* honeycomb Na2IrO3: PBEsol volume 11.3 Å³ per atom
* Mn5Sn3 intermetallic (P63/mcm): PBE density 7.747 g/cm³, mean distance to the nearest neighbour 2.645 Å, lattice constant a 7.719 Å, lattice constant c 5.240 Å, mean distance from the Sn site to its 11 nearest neighbours 2.822 Å